We ran r²SCAN on SnAuZr4C2 (space group P-6m2, #187) (remark: metallic, and in good metals electrons carry most of the heat) and found that its electronic thermal conductivity by Wiedemann Franz at 300 K is 13 W/(m K), its bulk over shear modulus is 2.46, its longitudinal sound speed is 5.19 km/s, its transverse sound speed is 2.66 km/s, its mean sound speed is 2.98 km/s, its Debye temperature is 342 K and its minimum lattice thermal conductivity is 0.87 W/(m K).
When Zn7Nb6 (space group R-3m, #166) is calculated with r²SCAN (remark: metallic, and in good metals electrons carry most of the heat), the electronic thermal conductivity by Wiedemann Franz at 300 K is 15 W/(m K), the bulk over shear modulus is 1.63, the longitudinal sound speed is 5.92 km/s, the transverse sound speed is 3.44 km/s, the mean sound speed is 3.81 km/s, the Debye temperature is 456 K and the minimum lattice thermal conductivity is 1.1 W/(m K).
When Sc2N (space group R-3m) is calculated with r²SCAN (remark: metallic, and in good metals electrons carry most of the heat), the electronic thermal conductivity by Wiedemann Franz at 300 K is 22 W/(m K), the bulk over shear modulus is 1.89, the longitudinal sound speed is 7.08 km/s, the transverse sound speed is 3.94 km/s, the mean sound speed is 4.39 km/s, the Debye temperature is 519 K and the minimum lattice thermal conductivity is 1.3 W/(m K).
We ran r²SCAN on GaCo5 (space group C2/m, #12) (remark: metallic, and in good metals electrons carry most of the heat) and found that its electronic thermal conductivity by Wiedemann Franz at 300 K (PBEsol) is 110 W/(m K), its bulk over shear modulus is 2.47, its longitudinal sound speed is 5.71 km/s, its transverse sound speed is 2.93 km/s, its mean sound speed is 3.28 km/s, its Debye temperature is 435 K and its minimum lattice thermal conductivity is 1.3 W/(m K).
We ran r²SCAN on CaRu2C2 (space group Fddd) (remark: metallic, and in good metals electrons carry most of the heat) and found that its electronic thermal conductivity by Wiedemann Franz at 300 K is 24 W/(m K), its bulk over shear modulus is 3.10, its longitudinal sound speed is 6.67 km/s, its transverse sound speed is 3.17 km/s, its mean sound speed is 3.56 km/s, its Debye temperature is 446 K and its minimum lattice thermal conductivity is 1.3 W/(m K).
We ran r²SCAN on ZnIrTiMg (space group F-43m, #216) (remark: metallic, and in good metals electrons carry most of the heat) and found that its electronic thermal conductivity by Wiedemann Franz at 300 K is 19 W/(m K), its bulk over shear modulus is 2.77, its longitudinal sound speed is 4.90 km/s, its transverse sound speed is 2.42 km/s, its mean sound speed is 2.71 km/s, its Debye temperature is 327 K and its minimum lattice thermal conductivity is 0.89 W/(m K).
When Al3PtSc3Ge2 (space group P-62m, #189) is calculated with r²SCAN (remark: metallic, and in good metals electrons carry most of the heat), the electronic thermal conductivity by Wiedemann Franz at 300 K is 12 W/(m K), the bulk over shear modulus is 1.55, the longitudinal sound speed is 6.00 km/s, the transverse sound speed is 3.54 km/s, the mean sound speed is 3.92 km/s, the Debye temperature is 449 K and the minimum lattice thermal conductivity is 1.1 W/(m K).
We ran r²SCAN on δ-Al3FeSi2 (space group Pbcn, #60) (remark: metallic, and in good metals electrons carry most of the heat) and found that its electronic thermal conductivity by Wiedemann Franz at 300 K is 9.9 W/(m K), its bulk over shear modulus is 1.42, its longitudinal sound speed is 8.06 km/s, its transverse sound speed is 4.86 km/s, its mean sound speed is 5.37 km/s, its Debye temperature is 660 K and its minimum lattice thermal conductivity is 1.7 W/(m K).